Simulation summary

Calculations on Mg₃HgZn₂S₆ (space group P1, No. 1) (ordered Cm structure with 40% unlike-atom pairs) with WC (remark: doubtful: it includes the strain energy of another functional's geometry) yield an energy measured from that of the Cm ordering with an unlike-pair fraction of 33% of 1.731 meV atom⁻¹.

Calculations on SrCaZr₃O₈ (space group Cm, No. 8) with DD-r2SCANH yield a calculated direct gap E_g,dir of 7.012 eV.

Calculations on Nb₁₅Mn (space group Cmmm, No. 65) with MACE-MPA-0 (machine-learned potential) yield an atomic volume of 17.8 Å³ per atom.

With DFT-PBEsol, we obtain for UCo₅Si₃ (space group P4/mmm, No. 123) (remark: doubtful) a density of electronic states g(E) within roughly 0.2 eV on either side of the Fermi level of 1.870 states/eV per atom and a spin polarization near E_F of -1.39 %.